Calculated properties

Crystal & System & Theory & Remark & Result \\
\hline
reaction of Pt(NH$_{2}$)F$_{5}$ with NH$_{3}$ to form Pt(NH$_{2}$)$_{2}$F$_{4}$ and HF in the gas phase & - & transition-state theory with Eckart tunneling on ωB97M-V//ωB97X-D3(BJ) & this method missed its lab check on rates; needs a change of spin, so may be far slower; overstated, as the saddle lies below the reactants; a path in another spin may be far faster; strong spin-orbit coupling is left out & triplet-channel log₁₀[k$_{∞}$(100 °C)/(cm³ molecule⁻¹ s⁻¹)] -11.2; triplet-channel log₁₀[k$_{∞}$(200 °C)/(cm³ molecule⁻¹ s⁻¹)] -11.4; triplet-channel log₁₀[k$_{∞}$(300 °C)/(cm³ molecule⁻¹ s⁻¹)] -11.5; triplet-channel log₁₀[k$_{∞}$(400 °C)/(cm³ molecule⁻¹ s⁻¹)] -11.5 \\
gas-phase abstraction Cu(hfac)(vtms) + CH3 → Cu(Si(CH2)(CH3)2(CHCH2))(hfac) + CH4 & hfac: hexafluoroacetylacetonate, vtms: vinyltrimethylsilane, SiC5H12 & transition-state theory with Eckart tunneling on PBE0-D3(BJ)//ωB97X-D3(BJ) & not checked against measurements & log10 of the high-pressure-limit rate constant (cm³ molecule⁻¹ s⁻¹) at 100 °C -17.4; log10 of the high-pressure-limit rate constant (cm³ molecule⁻¹ s⁻¹) at 200 °C -16.8; log10 of the high-pressure-limit rate constant (cm³ molecule⁻¹ s⁻¹) at 300 °C -16.3; log10 of the high-pressure-limit rate constant (cm³ molecule⁻¹ s⁻¹) at 400 °C -15.9 \\
reaction of TaHBr$_{4}$ with H$_{2}$ to form TaH$_{2}$Br$_{3}$ and HBr in the gas phase & - & transition-state theory with Eckart tunneling on CCSD(T)//ωB97X-D3(BJ) & the same calculation in ωB97M-V missed its lab check on rates; its basis overbinds saddles with such heavy atoms, so the barrier is probably too low & log10 of the high-pressure-limit rate constant (cm³ molecule⁻¹ s⁻¹) at 100 °C -29.7; log10 of the high-pressure-limit rate constant (cm³ molecule⁻¹ s⁻¹) at 200 °C -25.9; log10 of the high-pressure-limit rate constant (cm³ molecule⁻¹ s⁻¹) at 300 °C -23.3; log10 of the high-pressure-limit rate constant (cm³ molecule⁻¹ s⁻¹) at 400 °C -21.5 \\
gas-phase ligand-exchange reaction HfF$_{4}$ + SnCl$_{4}$ → HfClF$_{3}$ + SnCl$_{3}$F & - & transition-state theory with Eckart tunneling on ωB97M-V//ωB97X-D3(BJ) & not checked against measurements; overstated, as the saddle lies below the reactants & log10 of the high-pressure-limit rate constant (cm³ molecule⁻¹ s⁻¹) at 100 °C -15.8; log10 of the high-pressure-limit rate constant (cm³ molecule⁻¹ s⁻¹) at 200 °C -14.2; log10 of the high-pressure-limit rate constant (cm³ molecule⁻¹ s⁻¹) at 300 °C -13.6; log10 of the high-pressure-limit rate constant (cm³ molecule⁻¹ s⁻¹) at 400 °C -13.6 \\
the gas-phase protolysis Ta(CH3O)5 + N2H4 → Ta(NH2NH)(CH3O)4 + CH3OH & - & transition-state theory with Eckart tunneling on ωB97M-V//ωB97X-D3(BJ) & this method missed its lab check on rates & log10 of the high-pressure-limit rate constant (cm³ molecule⁻¹ s⁻¹) at 100 °C -16.8; log10 of the high-pressure-limit rate constant (cm³ molecule⁻¹ s⁻¹) at 200 °C -16.4; log10 of the high-pressure-limit rate constant (cm³ molecule⁻¹ s⁻¹) at 300 °C -16.2; log10 of the high-pressure-limit rate constant (cm³ molecule⁻¹ s⁻¹) at 400 °C -15.9 \\
InCl$_{2}$ + GeH$_{3}$Cl abstraction channel of the gas-phase InCl$_{3}$ + GeH$_{3}$ reaction & - & transition-state theory with Eckart tunneling on PBE0-D3(BJ)//ωB97X-D3(BJ) & overstated, as the saddle lies below the reactants & log10 of the high-pressure-limit rate constant (cm³ molecule⁻¹ s⁻¹) at 100 °C -11.0; log10 of the high-pressure-limit rate constant (cm³ molecule⁻¹ s⁻¹) at 200 °C -11.4; log10 of the high-pressure-limit rate constant (cm³ molecule⁻¹ s⁻¹) at 300 °C -11.7; log10 of the high-pressure-limit rate constant (cm³ molecule⁻¹ s⁻¹) at 400 °C -11.9 \\
the gas-phase protolysis MoH3Cl + H2 → MoH4 + HCl & - & transition-state theory with Eckart tunneling on ωB97M-V//ωB97X-D3(BJ) & this method missed its lab check on rates & log10 of the high-pressure-limit rate constant (cm³ molecule⁻¹ s⁻¹) at 100 °C -29.9; log10 of the high-pressure-limit rate constant (cm³ molecule⁻¹ s⁻¹) at 200 °C -25.7; log10 of the high-pressure-limit rate constant (cm³ molecule⁻¹ s⁻¹) at 300 °C -22.9; log10 of the high-pressure-limit rate constant (cm³ molecule⁻¹ s⁻¹) at 400 °C -21.0 \\
the gas-phase abstraction SiH(CH3)3 + Cl → Si(CH3)3 + HCl & - & transition-state theory with Eckart tunneling on ωB97M-V//ωB97X-D3(BJ) & in ωB97M-V at 300 °C it's limited by collisions, so only an upper bound; overstated, as the saddle lies below the reactants & log10 of the high-pressure-limit rate constant (cm³ molecule⁻¹ s⁻¹) at 100 °C -9.3; log10 of the high-pressure-limit rate constant (cm³ molecule⁻¹ s⁻¹) at 200 °C -9.3; log10 of the high-pressure-limit rate constant (cm³ molecule⁻¹ s⁻¹) at 300 °C -9.3; log10 of the high-pressure-limit rate constant (cm³ molecule⁻¹ s⁻¹) at 400 °C -9.2 \\
gas-phase ligand-exchange reaction SiHCl$_{3}$ + Ga(CH$_{3}$)$_{3}$ → SiHCl$_{2}$CH$_{3}$ + Ga(CH$_{3}$)$_{2}$Cl & - & transition-state theory with Eckart tunneling on r²SCAN-D4//ωB97X-D3(BJ) & not checked against measurements & log10 of the high-pressure-limit rate constant (cm³ molecule⁻¹ s⁻¹) at 100 °C -27.9; log10 of the high-pressure-limit rate constant (cm³ molecule⁻¹ s⁻¹) at 200 °C -25.2; log10 of the high-pressure-limit rate constant (cm³ molecule⁻¹ s⁻¹) at 300 °C -23.5; log10 of the high-pressure-limit rate constant (cm³ molecule⁻¹ s⁻¹) at 400 °C -22.2 \\
the gas-phase protolysis TaHCp2Cl2 + HCl → TaCp2Cl3 + H2 & - & transition-state theory with Eckart tunneling on PW6B95-D3(BJ)//ωB97X-D3(BJ) & the same calculation in ωB97M-V missed its lab check on rates & log10 of the high-pressure-limit rate constant (cm³ molecule⁻¹ s⁻¹) at 100 °C -25.2; log10 of the high-pressure-limit rate constant (cm³ molecule⁻¹ s⁻¹) at 200 °C -22.8; log10 of the high-pressure-limit rate constant (cm³ molecule⁻¹ s⁻¹) at 300 °C -21.2; log10 of the high-pressure-limit rate constant (cm³ molecule⁻¹ s⁻¹) at 400 °C -20.0 \\
the gas-phase silylation ScBr3 + Si2Cl6 → Sc(SiCl3)Br2 + SiBrCl3 & - & transition-state theory with Eckart tunneling on r²SCAN-D4//ωB97X-D3(BJ) & not checked against measurements & log10 of the high-pressure-limit rate constant (cm³ molecule⁻¹ s⁻¹) at 100 °C -27.3; log10 of the high-pressure-limit rate constant (cm³ molecule⁻¹ s⁻¹) at 200 °C -24.9; log10 of the high-pressure-limit rate constant (cm³ molecule⁻¹ s⁻¹) at 300 °C -23.3; log10 of the high-pressure-limit rate constant (cm³ molecule⁻¹ s⁻¹) at 400 °C -22.1 \\
gas-phase protolysis Sc(MeCp)3 + HCOOH → Sc(HCOO)(MeCp)2 + MeCpH & MeCpH: 1-methylcyclopentadiene & transition-state theory with Eckart tunneling on r²SCAN-D4//ωB97X-D3(BJ) & the same calculation in ωB97M-V missed its lab check on rates; overstated, as the saddle lies below the reactants & log10 of the high-pressure-limit rate constant (cm³ molecule⁻¹ s⁻¹) at 100 °C -9.5; log10 of the high-pressure-limit rate constant (cm³ molecule⁻¹ s⁻¹) at 200 °C -9.4; log10 of the high-pressure-limit rate constant (cm³ molecule⁻¹ s⁻¹) at 300 °C -9.7; log10 of the high-pressure-limit rate constant (cm³ molecule⁻¹ s⁻¹) at 400 °C -10.2 \\
gas-phase ligand exchange Ru(MeCp)2 + AlCl3 → Ru(MeCp)Cl + Al(MeCp)Cl2 & - & transition-state theory with Eckart tunneling on PW6B95-D3(BJ)//ωB97X-D3(BJ) & not checked against measurements; in ωB97M-V at 300 °C it's limited by the products' separation, so only an upper bound & log10 of the high-pressure-limit rate constant (cm³ molecule⁻¹ s⁻¹) at 100 °C -39.4; log10 of the high-pressure-limit rate constant (cm³ molecule⁻¹ s⁻¹) at 200 °C -32.7; log10 of the high-pressure-limit rate constant (cm³ molecule⁻¹ s⁻¹) at 300 °C -28.2; log10 of the high-pressure-limit rate constant (cm³ molecule⁻¹ s⁻¹) at 400 °C -25.2 \\
gas-phase silylation W((CH3)3CN)2(N(CH3)2)2 + SiH4 → W((CH3)3CN)2(N(CH3)2)(SiH3) + HN(CH3)2 & - & transition-state theory with Eckart tunneling on ωB97M-V//ωB97X-D3(BJ) & not checked against measurements & log10 of the high-pressure-limit rate constant (cm³ molecule⁻¹ s⁻¹) at 100 °C -33.2; log10 of the high-pressure-limit rate constant (cm³ molecule⁻¹ s⁻¹) at 200 °C -29.0; log10 of the high-pressure-limit rate constant (cm³ molecule⁻¹ s⁻¹) at 300 °C -26.2; log10 of the high-pressure-limit rate constant (cm³ molecule⁻¹ s⁻¹) at 400 °C -24.2 \\
CuI + SiH$_{2}$Cl$_{2}$ → Cu(SiHCl$_{2}$) + HI (silylation, gas phase) & - & transition-state theory with Eckart tunneling on PW6B95-D3(BJ)//ωB97X-D3(BJ) & not checked against measurements & log10 of the high-pressure-limit rate constant (cm³ molecule⁻¹ s⁻¹) at 100 °C -24.0; log10 of the high-pressure-limit rate constant (cm³ molecule⁻¹ s⁻¹) at 200 °C -21.6; log10 of the high-pressure-limit rate constant (cm³ molecule⁻¹ s⁻¹) at 300 °C -20.0; log10 of the high-pressure-limit rate constant (cm³ molecule⁻¹ s⁻¹) at 400 °C -18.9 \\
reaction of Hf(CH$_{3}$O)(NH$_{2}$)$_{3}$ with NH$_{3}$ to form Hf(NH$_{2}$)$_{4}$ and CH$_{3}$OH in the gas phase & - & transition-state theory with Eckart tunneling on r²SCAN-D4//ωB97X-D3(BJ) & the same calculation in ωB97M-V missed its lab check on rates & log10 of the high-pressure-limit rate constant (cm³ molecule⁻¹ s⁻¹) at 100 °C -19.7; log10 of the high-pressure-limit rate constant (cm³ molecule⁻¹ s⁻¹) at 200 °C -17.6; log10 of the high-pressure-limit rate constant (cm³ molecule⁻¹ s⁻¹) at 300 °C -16.7; log10 of the high-pressure-limit rate constant (cm³ molecule⁻¹ s⁻¹) at 400 °C -16.1 \\
gas-phase silylation reaction RhCl3 + SiHCl3 → Rh(SiCl3)Cl2 + HCl & - & transition-state theory with Eckart tunneling on ωB97M-V//ωB97X-D3(BJ) & not checked against measurements; a ground state's spin is unsure; overstated, as the saddle lies below the reactants & log10 of the high-pressure-limit rate constant (cm³ molecule⁻¹ s⁻¹) at 100 °C -9.6; log10 of the high-pressure-limit rate constant (cm³ molecule⁻¹ s⁻¹) at 200 °C -9.7; log10 of the high-pressure-limit rate constant (cm³ molecule⁻¹ s⁻¹) at 300 °C -10.1; log10 of the high-pressure-limit rate constant (cm³ molecule⁻¹ s⁻¹) at 400 °C -10.6 \\
the gas-phase protolysis WH3F3 + H2 → WH4F2 + HF & - & transition-state theory with Eckart tunneling on r²SCAN-D4//ωB97X-D3(BJ) & the same calculation in ωB97M-V missed its lab check on rates & log10 of the high-pressure-limit rate constant (cm³ molecule⁻¹ s⁻¹) at 100 °C -28.2; log10 of the high-pressure-limit rate constant (cm³ molecule⁻¹ s⁻¹) at 200 °C -24.8; log10 of the high-pressure-limit rate constant (cm³ molecule⁻¹ s⁻¹) at 300 °C -22.6; log10 of the high-pressure-limit rate constant (cm³ molecule⁻¹ s⁻¹) at 400 °C -21.0 \\
gas-phase ligand exchange Sc(Me-amd)Cp2 + SiH2Cl2 → ScCp2Cl + SiH2ClN(C(CH3)(NCH3))(CH3) & Me-amd: N,N'-dimethylacetamidinate & transition-state theory with Eckart tunneling on r²SCAN-D4//ωB97X-D3(BJ) & not checked against measurements & log10 of the high-pressure-limit rate constant (cm³ molecule⁻¹ s⁻¹) at 100 °C -20.7; log10 of the high-pressure-limit rate constant (cm³ molecule⁻¹ s⁻¹) at 200 °C -20.0; log10 of the high-pressure-limit rate constant (cm³ molecule⁻¹ s⁻¹) at 300 °C -19.5; log10 of the high-pressure-limit rate constant (cm³ molecule⁻¹ s⁻¹) at 400 °C -19.2 \\